Calculated properties

| Crystal | Space group | Method | Result |
|---|---|---|---|
| trigonal LiIn(TeO₃)₂ | P3 | r²SCAN, static, by perturbation theory | powder d_eff in the static limit 3.47 pm/V; static SHG coefficient d for parallel polarizations in the optimal direction 4.43 pm/V |
| cubic Cs₂Ge₂O₃ | I2₁3 | r²SCAN, static, by perturbation theory | powder d_eff in the static limit 0.64 pm/V; maximum co-polarised NLO coefficient d in the static limit 0.87 pm/V |